First-principles data

r2SCAN+rVV10 gives the (10-1) surface of MgHg2Cd2Se5 in C2 a surface energy per unit area of 0.37 J/m2.
r²SCAN gives monoclinic Cu7 Si4 Y3 in C2/m, monoclinic a magnetic moment per atom of 0.00 μB/atom.
r²SCAN predicts that monoclinic La2 O5 Zn2(11-3) in Cc, monoclinic has a surface energy per unit area of 0.96 J/m2.
r²SCAN gives interstitial Pd in Y2HfN3 in Immm a volume change on inserting one Pd atom of 27.1 Å³ and a difference in total cell magnetic moment (with minus without one interstitial Pd atom) of 0.00 Bohr magnetons.
r²SCAN gives orthorhombic Ba2 Sb6 Sn3(001) in Pnma, orthorhombic (remark: on (001), next to Sb and Sn) a r2SCAN energy of H2 fragments coadsorbed on neighboring sites of 0.29 eV.
the study of adsorption in HSE06 (starting from r2SCAN's structures) gives orthorhombic Ca6 Pd5(001) in Immm, orthorhombic (slab: large) a HSE06 adsorption energy of O of -1.76 eV.
r2SCAN+rVV10 predicts that trigonal F2 Hf1 O6 P2 in P-3m1, trigonal has a heat of formation of -3.01 eV atom⁻¹.
r²SCAN gives orthorhombic Ge4 Y2 Zr3 in Pnma, orthorhombic a G of 65 GPa and a modulus of elasticity of 161 GPa.
RPBE predicts that tetragonal Be2 Ir5 Zr3(311) in P4/mbm, tetragonal has an energy of hydrogen adsorption with the revised Perdew–Burke–Ernzerhof (RPBE) functional of -0.817 eV.
r²SCAN gives monoclinic Ba2 Bi1 Ga11 O20(31-1) in Cm, monoclinic (remark: may be polar) a surface energy per unit area of 1.27 J/m2.
r2SCAN+rVV10 gives rhombohedral Ca1 Cr2 F12 in R-3, rhombohedral a heat of formation of -2.81 eV atom⁻¹.
r²SCAN gives orthorhombic O1 Ti3 Zn1 in Cmcm, orthorhombic an elongation of the equilibrium morphology of 1.04, an ECS flatness of 1.03, an area fraction of the dominant facet family in the Wulff shape of 33 %, an average surface energy of the equilibrium crystal shape of 2.014 J/m2, an energy of formation of a 5 nm nanocrystal of -1.090 eV atom⁻¹ and a degree of sphericity of the equilibrium crystal habit of 0.95.